Within r2SCAN, Rb2LiGaF6 (space group R-3m) is found to have a formation energy of -3.10 eV/atom.
brannerite-type ZnV2O6 (space group C2/m) was studied in r²SCAN+U, where its formation energy equals -2.20 eV/atom.
Sr4Bi2O (space group I4mm) was studied in r²SCAN+rVV10, where its formation energy equals -1.74 eV/atom.
Within r2SCAN, Cu2Ga3 (space group P-3m1) is found to have a formation energy of -0.04 eV/atom.